Computed values

MnCo in Pm-3m by DFT-r2SCAN → formation energy -0.12 eV/atom